Calculated properties

Ta5As4 [I4/m], (210) surface by r2SCAN meta-GGA => surface energy per unit area 1.35 J/m^2
LiMnRu8 [P-6m2], (0001) surface by r2SCAN meta-GGA => surface energy per unit area 1.01 J/m^2
(110)-oriented Al3Fe6MnV2 surface [Immm] by r2SCAN meta-GGA (remark: may be polar) => surface energy per unit area 2.61 J/m^2
WSe2 [P63mc], (0001) surface by r2SCAN+rVV10 => surface energy per unit area 0.19 J/m^2
(11-20)-oriented Al2MoHf3 surface [P-3m1] by r2SCAN meta-GGA => surface energy per unit area 2.13 J/m^2
(10-11)-oriented AuAg4Sr surface [P-6m2] by DFT (PBEsol) => surface energy per unit area 0.96 J/m^2
(010)-oriented V7SbO20 surface [P1] by r2SCAN+rVV10 => surface energy per unit area 0.88 J/m^2
scandium(III) sulfide (Sc2S3) [C2/m], (20-1) surface plane by r2SCAN meta-GGA => surface energy per unit area 0.45 J/m^2
PdSiS3 [C2/m], (101) surface by r2SCAN+rVV10 => surface energy per unit area 0.19 J/m^2
(100)-oriented TiAlCaN3 surface [P21] by r2SCAN meta-GGA => surface energy per unit area 1.62 J/m^2
(101)-oriented AlIn3LiAs3Se2 surface [Imm2] by r2SCAN+rVV10 => surface energy per unit area 0.70 J/m^2
Ga3SiAs3 [R3], (11-20) surface by r2SCAN meta-GGA => surface energy per unit area 0.89 J/m^2
(110)-oriented Ti2Al2Y2SrBaO12 surface [Cm] by r2SCAN meta-GGA => surface energy per unit area 1.34 J/m^2
(10-1)-oriented TiRa2O4 surface [P21/c] by r2SCAN meta-GGA (remark: perhaps lowered by a distortion) => surface energy per unit area 0.62 J/m^2
(-111)-oriented Sn8Si4TeSe5S10 surface [P1] by r2SCAN meta-GGA => surface energy per unit area 0.17 J/m^2
(11-2)-oriented CsSbO3 surface [C2/m] by r2SCAN meta-GGA => surface energy per unit area 0.43 J/m^2
(01-11)-oriented Cr2Co4O9 surface [P-3c1] by r2SCAN meta-GGA => surface energy per unit area 1.98 J/m^2
(010)-oriented Ir2TaYSb2 surface [Pmn21] by r2SCAN meta-GGA => surface energy per unit area 1.37 J/m^2
LaAcBe2O5 [Cc], (100) surface by r2SCAN meta-GGA => surface energy per unit area 1.10 J/m^2
(10-14)-oriented Ta3N surface [R-3c] by r2SCAN meta-GGA => surface energy per unit area 2.72 J/m^2
(01-1)-oriented Ga3OBr5 surface [P-1] by r2SCAN+rVV10 => surface energy per unit area 0.15 J/m^2
(100)-oriented Rh5NiLa8 surface [I-4], no spin by r2SCAN meta-GGA (remark: perhaps lowered by a distortion) => surface energy per unit area 0.89 J/m^2
(001)-oriented NiMgLi3O2F3 surface [P2/m] by r2SCAN meta-GGA => surface energy per unit area 0.59 J/m^2
Ir2Cu3 [R-3m], (01-12) surface by DFT (PBEsol) => surface energy per unit area 2.23 J/m^2
(001)-oriented Zn3CdMg2Sr3Sb6 surface [Cm] by r2SCAN meta-GGA => surface energy per unit area 0.37 J/m^2
(101)-oriented AlZn2AgTe4 surface [I-42m] by r2SCAN+rVV10 => surface energy per unit area 0.50 J/m^2
(210)-oriented TiPt2O6 surface [P42/mnm] by r2SCAN+U (remark: may be polar) => surface energy per unit area 1.76 J/m^2
sodium orthoborate (Na3BO3) [P63/m], (0001) surface plane by r2SCAN meta-GGA => surface energy per unit area 0.38 J/m^2
(132)-oriented Mg2LiGeP3 surface [Cc] by r2SCAN meta-GGA => surface energy per unit area 0.72 J/m^2
(102)-oriented In3PtRh2Zr2Sc surface [Amm2] by DFT-LDA => surface energy per unit area 1.51 J/m^2
CdZnIn4Sn2As8 [C2], (20-1) surface by r2SCAN+rVV10 => surface energy per unit area 0.79 J/m^2
(01-18)-oriented GaAcO3 surface [R-3c] by r2SCAN meta-GGA => surface energy per unit area 1.35 J/m^2